1. substitutional Ti at the Mo site 2.4 Å below the Si-terminated (10-11) surface of hexagonal MoSi2: rev-vdW-DF2 (remark: this method missed its lab check on pure metals) substitution energy (Ti taken from solid Ti, Mo returned to solid Mo) -0.15 eV, segregation energy (from the like site 4.6 Å deep, negative if this site is favored) 0.20 eV